DFT results

Task: estimate the PBEsol result for Mg3SeTe2 in Imm2 (+1.5% uniaxial strain along [100]).
Answer: elastic strain energy 0.746 meV per atom and σ (uniaxial, tension positive) 0.522 GPa

Task: estimate the MACE-MPA-0 (machine-learned potential) result for CdMgSSe in P3m1 (+1.5% (11-20) biaxial strain).
Answer: elastic strain energy 2.593 meV per atom and average of the two in-plane principal stresses (tension taken as positive) 1.054 GPa

Q: What does PBE give for Au2ClBr in I41md (ε_biax = -3.6% in the (001) plane, all other strains zero)?
A: The elastic strain energy is 5.939 meV per atom and the average of the two in-plane principal stresses (tension taken as positive) is -0.907 GPa.

Q: What does PBE give for GaAl3P2As2 in Pm (+2% (001) biaxial strain)?
A: The elastic strain energy is 8.329 meV per atom and the average of the two in-plane principal stresses (tension taken as positive) is 2.988 GPa.

Q: What does PET-OMAD-S (machine-learned potential) give for Ta5Ge3 in I4/mcm (+0.5% (001) biaxial strain)?
A: The elastic strain energy is 0.852 meV per atom and the average of the two in-plane principal stresses (tension taken as positive) is 1.666 GPa.

Q: What does PET-OMat-S (machine-learned potential) give for TiV2 in Fd-3m (+1.5% axial strain along [111] at fixed cross-section)?
A: The elastic strain energy is 1.298 meV per atom and the σ (uniaxial, tension positive) is 1.766 GPa.

Q: What does PET-OMAD-S (machine-learned potential) give for Sn5Ge7Si4 in P3m1 (+4.5% shear strain between [1-100] and [11-20])?
A: The elastic strain energy is 4.176 meV per atom and the shear stress τ is 1.170 GPa.

Q: What does PBE give for W2MoSi6 in C222 (-1% (001) biaxial strain)?
A: The elastic strain energy is 3.657 meV per atom and the average of the two in-plane principal stresses (tension taken as positive) is -4.411 GPa.